When Ag1 O21 Ti7 Zn6 in #1 (middle dopant pair) is calculated with r2SCANh (remark: doubtful: it includes the strain energy of another functional's geometry), the interaction energy of the pair (negative for attraction) is -0.624 eV.